Simulation summary

At the PBEsol ΔSCF on HSE06 geometries level, the mean line of the regular C atoms inside the 4H-SiC in a stack of SiO2 on 4H-SiC(0001) and (000-1) (remark: one small model of the interface) shows a C 1s BE (vs. 4H-SiC VBM, calibrated to one measured line) of 282.26 eV. According to ωB97X-D3(BJ), gaseous HfF4 (name: hafnium tetrafluoride) has a q_Hirshfeld(Hf) of 1.07 e and a Hirshfeld charge on each F atom of -0.27 e. According to transition-state theory on ωB97M-V//r2SCAN+rVV10, the reaction O-H* + Mo(MeCp)(CO)2(NO) → O-Mo(CO)2(NO)* + MeCpH (Mo(MeCp)(CO)2(NO) = dicarbonyl(methylcyclopentadienyl)(nitrosyl)molybdenum) on OH-terminated amorphous SiO2 (4.1 OH nm⁻²) (1.45 nm² supercell, gas pressure 10 Pa) (remark: not checked against measurements; one patch of a glass that a learned potential made; the slab has a lower form) has an EA (Arrhenius) for volatile product desorption at 250 °C of 0.92 eV and a log10 k_des (k_des in s⁻¹) for the gaseous product at 250 °C of 8.8. At the GGA-PBEsol level, B at the Σ9 symmetric tilt boundary with GB plane (114) and tilt axis [1-10] in bcc W (solute coverage of one atom per 0.85 nm²) (remark: only its sign in r2SCAN was checked against measurements) shows a Rice-Wang change in work of separation per solute atom, solute left in its as-cleaved position (negative if embrittling) of 0.58 eV. At the B2GP-PLYP-D3(BJ)//ωB97X-D3(BJ) level, electron-impact ion-pair formation from gas-phase PI2 giving PI⁺ and I⁻ (remark: not checked against measurements) shows a thermodynamic energy threshold E_thr at 0 K of 7.67 eV. According to HSE, boron replacing magnesium (B(Mg)) in rutile MgF2 (space group P4_2/mnm) (remark: this method missed its lab check on levels) has an emission bandwidth at 300 K for hole capture by a center of charge 0 of 1.25 eV. According to r2SCAN+rVV10//rev-vdW-DF2, the H-transfer step from adsorbed BH2OH to the Mo(321) surface, BH2OH* → BHOH* + H* (remark: the same calculation in rev-vdW-DF2 missed its lab check) has an energy barrier for the surface reaction from the adsorbed initial state of 0.20 eV and a transition-state energy relative to the gas-phase reactant of -2.16 eV. According to r2SCAN on r2SCAN+rVV10 geometries, an unsupported 12-cation-layer (101) slab cleaved from ferroelectric o-Hf0.5Zr0.5O2 (Pca21) (Ps along c, interleaved Hf and Zr atomic layers, H⁺(ads) on the negative surface and OH⁻(ads) on the positive, 1 each per 37 Å² cell) (remark: not checked against measurements; sensitive to the arrangement of H) has a vacuum level on the side the polarization points toward minus that on the opposite side of 0.42 eV. At the B3LYP-D4/C-PCM level, the second transition state in the aqueous cleavage of the Si-N bond of Si(NHSiH3)(OSiH3)(OH)-NHSiH3 (a cluster model of silicon oxynitride) by F⁻ (3 further explicit waters, etchant at 1 mol/L, associative path; at this point: H transfer) shows a Si–N(leaving group) distance of 1.928 Å and a magnitude of the imaginary vibrational frequency of 952 cm⁻¹. At the GGA-PBEsol level, randomly placed Si vacancies in Cr3Si (space group Pm-3n) (6.2 per 100 lattice sites, or 25% of the Si sites) shows a mass density of 6.85 g/cm^3 and a volumetric strain with respect to the ideal crystal with an equal number of sites (error bar of at least 0.5 percentage points) of -3.1 %. At the RPBE ΔSCF on r2SCAN+rVV10 geometries level, a Cl atom (bonded to Si, and to Si of the surface) of intact adsorbed SiMeCl3 on bare Pnma-NiSi(010) (shortest cell edge along b) (0.89 nm⁻² coverage) (remark: not checked against measurements; the thin slab distorts; the surface is metastable, as it has a lower form; at best metastable, as a reacted form is lower) shows a core-level Cl 2p3/2 binding-energy shift (relative to Cl bonded to Si in gaseous SiMeCl3, after adding the adsorbate-free surface's work function) of -1.95 eV. At the ωB97M-V//ωB97X-D3(BJ) level, gaseous Ru(NH3)⁻ (in loosely held pieces, anion of: ammineruthenium) shows a spin multiplicity of the ground state of 4. According to r2SCAN-D4//ωB97X-D3(BJ), the addition channel of the gas-phase MoO2Cl2 + SiH4 reaction leading to MoH(O)(SiH3O)Cl2 (remark: not checked against measurements) has a H(products) − H(reactants) at 298 K of -28.4 kJ mol⁻¹. At the CCSD(T)//PBE0-D3(BJ) level, the gas-phase reaction SbMe2(SiH3) → SbMe2 + SiH3 shows an enthalpy of bond dissociation at 298 K of 241.3 kJ mol⁻¹. According to r2SCAN on r2SCAN+rVV10 geometries, intact adsorbed SiHMe3 on clean C54 TiSi2(001) surface (0.64 nm⁻² coverage) (remark: the thin slab distorts; the surface is metastable, as it has a lower form; at best metastable, as a reacted form is lower) has an electron work function (EWF) with adsorbate of 3.34 eV. According to r2SCAN+rVV10, a gain peak (mostly the Si-H stretch of SiH bonded to three Si) in the infrared difference spectrum (after less before, reacting groups only, field normal to the surface, 20 cm-1 line width) of the step Cl* + H* → HCl(g) (at two bonded surface atoms (Si-Cl and Si-H)) on otherwise H-covered Si(110) (1.3 nm² cell) (remark: not checked against measurements; this method's intensities are noisy on Si and Ge, and weak ones by twofold or more; the product may have lower forms) has an IR intensity gained per cell (single-line equivalent at equal height) of 17 km/mol.